Calculated properties

- gaseous PHF, name: fluorohydridophosphorus: ωB97M-V//ωB97X-D3(BJ) P 3p character of the added electron's orbital in the geometry-optimised anion 91 %, F 2p character of the added electron's orbital in the geometry-optimised anion 6 %, r.m.s. radius of the attached electron's orbital in the geometry-optimised anion 1.7 angstrom
- gaseous PHF2, name: difluorophosphine: ωB97M-V//ωB97X-D3(BJ) (remark: the ion is at best metastable) P 3p character of the added electron's orbital in the geometry-optimised anion 83 %, F 2p character of the added electron's orbital in the geometry-optimised anion 16 %, r.m.s. radius of the attached electron's orbital in the geometry-optimised anion 1.6 angstrom